Q: What does PBEsol give for B diffusion along the coherent interface of W(001) with TiN(001) (1:1 heterointerface supercell, azimuthal angle 0°, misfit strain of 5.9% and 5.9% accommodated in TiN) (remark: the same calculation in r2SCAN missed its lab check; an idealized interface)?
A: The segregation energy from the energetically most favorable site in bulk tungsten (negative if exothermic) is -1.57 eV.

Task: estimate the r2SCAN+rVV10 result for P21/c HfO2 with 6.25% of the cations replaced by Si and 6.25% by Sn (zero pressure, one Hf28Si2Sn2O64 SQS).
Answer: effective number of nearest neighbors of Si 4.9, mean bond distance of Si to its bonded neighbours 1.782 angstrom, effective number of nearest neighbors of Hf 6.4, mean bond distance of Hf to its bonded neighbours 2.110 angstrom, effective number of nearest neighbors of Sn 6.3 and mean bond distance of Sn to its bonded neighbours 2.087 angstrom

Q: What does LC-ωPBE-D3(BJ)/SMD//B3LYP-D4 give for the splitting of Si(OSiH3)(SiH3)2-SiH3 (a cluster standing in for silicon buried under its native oxide film) at its Si-Si bond by HF2⁻ dissolved in water (3 additional explicit water molecules, 1 M etchant, associative mechanism) (remark: this method missed its lab check)?
A: The maximum Gibbs energy rise from the reactants or any minimum to a later transition state at 25 °C is 97.7 kJ/mol and the log10 of the Eyring rate constant per bond (s⁻¹) at 25 °C and 1 M etchant is -4.3.

Q: What does r2SCAN+rVV10 give for a gain peak (mostly the umbrella of CH3 bonded to C) in the infrared difference spectrum (after less before, reacting groups only, field normal to the surface, 20 cm-1 line width) of the step Ru(dmbd)(CO)3 → Ru(dmbd)(CO)2* + CO* (dmbd = 2,3-dimethylbutadiene) on pristine Mo(110) slab (simulation cell of 1.1 nm²) (remark: such values missed their lab check in r2SCAN+rVV10; the product may have lower forms)?
A: The harmonic normal-mode frequency is 1396 cm^-1.

Q: What does BEEF-vdW on rev-vdW-DF2 geometries give for an ordered monolayer of the carboxylic acid C8H8O2 (R-COOH → RCOO* + H*, R = benzyl, H* on a surface anion) on bare rutile TiO2(110) (2.61 molecules per nm², 1 per cell) (remark: this kind of calculation missed its lab check; sensitive to the slab's thickness; such changes were mostly too negative)?
A: The work function shift relative to the uncoated surface, from the vacuum potential step in the absence of band bending is -1.67 eV.

Q: What does RPBE//rev-vdW-DF2 give for AlI3 adsorbed on the Al-terminated Al3Ta(110) surface precovered with 17.2 Al atoms/nm² (A = 1.4 nm²) (remark: the same calculation in rev-vdW-DF2 missed its lab check on clean surfaces)?
A: The ΔE_ads (negative for stable adsorption) is -0.50 eV and the adsorption energy penalty vs. the clean surface (positive = weaker binding) is 1.08 eV.

Task: estimate the r2SCAN molecular dynamics result for the recoil ejection of H from the surface of (111) face of silicon with one hydrogen atom bonded to each outermost atom (H recoil of 3.886 eV, one trajectory, polar 25° from the outward normal, azimuth random among open directions, H outermost with 1 H-Si bond to the surface, 1.15 nm² cell, 0 K).
Answer: largest force drawing H back toward the surface 2.88 eV/Å, H rise at F_max 0.48 angstrom, emission angle with respect to the normal at the moment the hydrogen escapes the surface 52 °, parallel kinetic energy E∥ of H on clearing the surface 0.21 eV, E_kin of the slab at the instant the ejected H clears the surface 0.02 eV and largest substrate-atom displacement u_max at the instant the emitted H gets clear 0.09 angstrom

Task: estimate the RPBE//rev-vdW-DF2 result for surface-bound SiCl2N(CH3)2 on silicon-terminated Mo5Si3(110) (remark: the same calculation in rev-vdW-DF2 missed its lab check).
Answer: formation energy relative to CH4(g), NH3(g), SiH4(g), HCl(g) and H2(g) 0.52 eV

Q: What does HSE06+rVV10 on r2SCAN+rVV10 geometries give for V adatom on a free-standing 1T-PtS2 monolayer containing a single top-layer S vacancy (remark: the same calculation in r2SCAN+rVV10 missed its lab check)?
A: The penetration transition-state energy vs. free atom is -2.70 eV.

Task: estimate the HISS result for C incorporated on the O sublattice (CO) in rock-salt magnesium monoxide (spin-polarized, total moment 0 μB at charge state +6 and 1 μB at charge state +5) (remark: it has rearranged away from the named sites; one charge is never the lowest (negative U); an unsure charge correction; such values missed their lab check).
Answer: Eem^vert (e⁻ capture, initial q = +6) 4.86 eV and vertical photoionization energy for hole emission from charge state +6 2.95 eV

Task: estimate the r2SCAN with HSE06 band edges result for interstitial Cl (Cl_i) in yttrium aluminum garnet (Y3Al5O12) (remark: a lower state may be missing).
Answer: highest stable charge q 3 e

Q: What does r2SCAN ΔSCF on HSE06 geometries give for a Si atom (bonded to 4 O at 1.56 to 1.77 Å; 2.6 Å from the defect's centre; 3.9 Å into the amorphous SiO2 from the interface) at an O vacancy (charge +2; 4.8 Å into the amorphous SiO2 from the interface) in a stack of amorphous SiO2 capped with amorphous Al2O3 (remark: atoms' shifts narrowly missed their lab check; one small model of the interface; atoms move off their sites; the frozen core made Si's shifts 12% too large in test molecules)?
A: The XPS binding-energy shift of Si 2p from the same atom's defect-free value is 1.78 eV.

Q: What does rev-vdW-DF2 give for an ordered monolayer of the phosphonic acid C4H11O3P (R-PO(OH)2 → RPO3H* + H*, R = butyl, H* on a surface anion) on ZrO2(001) (monoclinic, clean surface) (2.48 molecules/nm², 2 per cell) (remark: not checked against measurements; the surface may rebuild to a lower form; protons moved, so the layer isn't quite the equation's product; includes a rearrangement of the surface)?
A: The ΔE_rxn per molecule (vs uncoated surface + gas, negative if favourable) is -3.82 eV and the monolayer formation energy per unit area from the uncoated surface and the gas (negative if favourable) is -9.5 eV/nm².

Q: What does PBEsol ΔSCF on r2SCAN+rVV10 geometries give for a C atom (in CH3AlCl; bonded to 3 H and Al) of reacted AlMe2Cl (split into CH3AlCl2 (with Cl from the slab, on Cl) and CH3 (on Si)) on α-cristobalite SiO2(101) with 4.9 Cl per nm² (coverage 0.61 per nm²) (remark: its lab check passed, but had no case like this; other products may be lower)?
A: The C 1s binding energy (referenced to the vacuum level of the adsorbate-free surface, calibrated to one measured line) is 289.16 eV.

Task: estimate the optB88-vdW//rev-vdW-DF2 result for the dissociation of adsorbed AlH(CH3)2 into adsorbed AlH(CH3) and CH3 on Al-terminated Al3Ti(110) with 6.4 preadsorbed I atoms per nm² (A = 1.4 nm²) (remark: the same calculation in rev-vdW-DF2 missed its lab check on clean surfaces' barriers; the layer has a lower arrangement that the search missed; the surface itself rearranges; counts from the reactant's rearranged layer; any barrier to entering the layer is left out).
Answer: apparent activation barrier, referenced to the gas-phase reactant -0.47 eV

Task: estimate the r2SCAN result for Ga on P's site in zinc-blende GaP (F-43m) (in its lowest form at each charge) (remark: not checked against measurements).
Answer: relaxation volume in charge state -2 with the Fermi level at the valence band maximum 8.3 Å³, Ω_rel for q = -2 with EF at the conduction-band minimum 14.4 Å³, ∂E^f/∂ε_biax, (001) plane, tensile ε > 0, q = -2, EF = VBM -52 meV/% and formation energy change per unit tensile strain under [110] uniaxial stress, q = -2, EF at the valence band maximum -26 meV/%

Q: What does BEEF-vdW on rev-vdW-DF2 geometries give for an ordered monolayer of the phosphonic acid C6H6F9O3P (R-PO(OH)2 → RPO3H* + H*, R = 1H,1H,2H,2H-perfluorohexyl, H* on a surface anion) on wurtzite ZnO, clean (10-10) surface (1.99 molecules/nm², 1 per cell) (remark: not checked against measurements)?
A: The ΔE_rxn per molecule (vs uncoated surface + gas, negative if favourable) is -3.29 eV.

Task: estimate the transition-state theory with Eckart tunneling on r2SCAN-D4//ωB97X-D3(BJ) result for Sn(CH3)Cl3 + Al(CH3)3 → Sn(CH3)2Cl2 + Al(CH3)2Cl (gas-phase ligand exchange) (remark: not checked against measurements; overstated, as the saddle lies below the reactants).
Answer: log₁₀[k∞(100 °C)/(cm³ molec⁻¹ s⁻¹)] -15.4, log₁₀[k∞(200 °C)/(cm³ molec⁻¹ s⁻¹)] -15.4, log₁₀[k∞(300 °C)/(cm³ molec⁻¹ s⁻¹)] -15.4 and log₁₀[k∞(400 °C)/(cm³ molec⁻¹ s⁻¹)] -15.3

Task: estimate the ωB97M-V//r2SCAN+rVV10 result for the reaction Y* + F* + Al(CH3)3(g) → Y(CH3)* + AlF(CH3)2(g) at the added Y atom (originally bonded to 6 F) on YF3(010) with one added YF3 unit (1.66 nm² cell) (remark: not checked against measurements).
Answer: ligand-uptake reaction energy 0.61 eV

Q: What does optB88-vdW//rev-vdW-DF2 give for cod adsorbed on Al/Cu-terminated θ-CuAl2(101) (cod: 1,5-cyclooctadiene) (remark: the same calculation in rev-vdW-DF2 missed its lab check on binding energies)?
A: The harmonic free energy of adsorption at 10 Pa and 200 °C is 0.46 eV, the harmonic free energy of adsorption at 10 Pa and 300 °C is 0.70 eV and the harmonic free energy of adsorption at 10 Pa and 400 °C is 0.94 eV.

Q: What does r2SCAN give for an O atom (neighbours Ga at 1.92 Å (which has 4 O), In at 2.10 Å (6 O), In at 2.13 Å (5 O); 2.61 Å from the defect) at interstitial H (charge -1; as H on metal; nearest metals Ga at 1.6 Å, In at 2.9 Å, In at 3.1 Å, Zn at 3.2 Å and In at 3.3 Å) in amorphous mixed oxide of indium, gallium and zinc in the atomic proportions 10:1:1 (remark: not checked against measurements; a learned potential made the glass; the structure isn't a minimum in HSE06; usually not the lowest form at this charge; without the cell's charged background, about 0.2 eV higher per unit of positive charge; with the core hole its sign may differ)?
A: The initial-state O 1s binding energy relative to the average for oxygen in the defect-free film is -0.12 eV and the defect-induced initial-state shift in the O 1s binding energy of the same atom is -0.51 eV.

Q: What does RPBE//r2SCAN+rVV10 give for the reaction O-H* + SiH3(NiPr2) → O-SiH3* + HNiPr2 (first ligand exchange) on hydroxylated rutile SnO2(110), with 4.7 terminal OH and 4.7 bridging OH per nm² (1.29 nm² cell) (remark: r2SCAN+rVV10 missed its lab check on barriers; a higher saddle may lie on the way; a lower path may exist; other bonds change too; sensitive to the slab's thickness; the by-product is still bonded)?
A: The reverse activation energy, taken as the largest rise from a minimum to a saddle point is -0.02 eV.

Task: estimate the transition-state theory with Eckart tunneling on PBE0-D3(BJ)//ωB97X-D3(BJ) result for the gas-phase ligand exchange Ta((CH3)3CN)(N(CH3)2)3 + BCl3 → Ta((CH3)3CN)(N(CH3)2)2Cl + BCl2N(CH3)2 (remark: not checked against measurements; in ωB97M-V at 300 °C it's limited by collisions, so only an upper bound; overstated, as the saddle lies below the reactants).
Answer: log₁₀[k∞(100 °C)/(cm³ molec⁻¹ s⁻¹)] -9.6, log₁₀[k∞(200 °C)/(cm³ molec⁻¹ s⁻¹)] -9.6, log₁₀[k∞(300 °C)/(cm³ molec⁻¹ s⁻¹)] -9.5 and log₁₀[k∞(400 °C)/(cm³ molec⁻¹ s⁻¹)] -9.5

Q: What does r2SCAN give for an O atom (bonded to 2 In and 2 Ga; 3.88 Å from the defect) at an O vacancy (charge +2; the missing O was bonded to 2 Ga and 1 Zn; nearest metals Ga at 2.0 Å, Zn at 2.2 Å, Ga at 2.2 Å, Ga at 2.9 Å and Ga at 2.9 Å) in amorphous mixed oxide of indium, gallium and zinc in the atomic proportions 1:3:2 (remark: not checked against measurements; a learned potential made the glass; without the cell's charged background, about 0.2 eV higher per unit of positive charge; with the core hole its sign may differ)?
A: The initial-state O 1s binding energy relative to the average for oxygen in the defect-free film is 0.90 eV and the defect-induced initial-state shift in the O 1s binding energy of the same atom is 0.33 eV.

Q: What does B3LYP-D4/C-PCM give for the second transition state in the aqueous cleavage of the Si-O bond of SiF3-OSi(OH)3 (a cluster model of SiO2) by water (helped by F⁻) (3 further explicit waters, etchant at 1 mol/L, associative path; at this point: Si-O forms)?
A: The silicon–oxygen separation along the bond to the leaving group is 1.656 angstrom, the magnitude of the unstable-mode frequency is 67 cm^-1, the incipient Si–O bond length is 3.113 angstrom and the angle θ between the incipient bond and the bond to the leaving group (LG) is 78 °.

Q: What does PW6B95-D3(BJ)//ωB97X-D3(BJ) give for the gas-phase silylation IrCl(CO)3 + SiHCl3 → Ir(SiCl3)(CO)3 + HCl (remark: not checked against measurements)?
A: The relative enthalpy ΔH of the singlet TS in step 2 of 2 at 298 K (separated reactants as zero) is 51.3 kJ/mol.

Q: What does optB88-vdW//rev-vdW-DF2 give for CHOH(a) → HCO(a) + H(a) on HfN(100)-Hf/N (remark: not checked against measurements)?
A: The reaction energy at infinite separation of the adsorbed species is -1.47 eV.

Task: estimate the RPBE on r2SCAN geometries result for an extra Hf atom in amorphous Cu50Zr50 (relaxed from the largest voids, mean over sites) (remark: not checked against measurements; a learned potential made the glass).
Answer: incorporation energy with respect to bulk Hf 0.74 eV

Q: What does one-shot HSE06 on r2SCAN+rVV10 orbitals and geometries give for a free-standing (001) film of 6 cation layers cut from monoclinic (P21/c) HfO2 (2×1 cell, bare, doped with 1 Ca for Hf and 1 O vacancy per 53 Å² cell, dopants in the outermost cation layer) (remark: not checked against measurements)?
A: The solution energy per Ca, taking up rock-salt CaO and giving off monoclinic HfO2 is -0.814 eV per Ca.

Task: estimate the r2SCAN+rVV10 result for cubic zinc-blende ZnO with Sc substituted on 12.5% of the cation sites and 6.25% of the cation sites left vacant for charge compensation (zero pressure, one Zn39Sc6O48 SQS).
Answer: unit-cell parameter a 4.533 angstrom

Q: What does r2SCAN+rVV10 give for the polar Pca2₁ phase of ZrO2 with 3.12 cat.% Ca and 6.25 cat.% Nb (zero stress, single Zr29Nb2CaO64 SQS, lowest-energy unconstrained switching path found, 32 f.u. reversed) (remark: not checked against measurements)?
A: The ferroelectric switching barrier is 31.3 meV per formula unit.

Task: estimate the ωB97M-V/SMD//B3LYP-D4 result for transition state 2 of the aqueous-phase SiH(GeH3)2-OH + HF reaction (Si–O scission, cluster model of SiGe) (3 further explicit waters, etchant at 1 mol/L, associative path; at this point: Si-O breaks and 2 H transfers).
Answer: Si-O WBO (bond to leaving group) 0.44, partial charge on the central Si from IAO population analysis 0.86 e and net atomic charge of the leaving O from IAO population analysis -0.85 e